{"formula": "GaGeTe", "sg": "R-3m", "xc": "r2SCAN+rVV10", "E_form [eV atom⁻¹]": -0.28}
{"formula": "NiSbTe", "sg": "P213", "xc": "r2SCAN+rVV10", "E_form [eV atom⁻¹]": -0.22}
{"formula": "RbCoF4", "sg": "Cmcm", "xc": "r2SCAN+U", "E_form [eV atom⁻¹]": -2.52}
{"formula": "CsCrF3", "sg": "I4/mcm", "xc": "r2SCAN+rVV10", "E_form [eV atom⁻¹]": -2.92}